DFT results

Within rev-vdW-DF2 on r²SCAN+rVV10 geometries, one Xe atom in sp²-hybridized amorphous BN (at one cell's lowest site, centred 3.12 Å from the nearest atom of the undisturbed glass, closest contact Xe to B 3.16 Å) (remark: not checked against measurements; the glass is a bond-switching model) is found to have a solution energy (relative to the free gas, negative if bound) of -0.12 eV.